DFT results

We ran r2SCAN+rVV10 on the initially bare surface of amorphous InGaZnO4 with sulfur replacing 1.7 oxygen atoms per square nanometer (simulation cell with a 1.16 nm² cross-section parallel to the surface) (remark: one patch of a glass that a learned potential made) and found that its mean Bader charge per added sulfur atom bonded to 2 Ga is -0.86 e and its r(S-Ga), average bond length for added S atoms bonded to 2 Ga is 2.222 Å.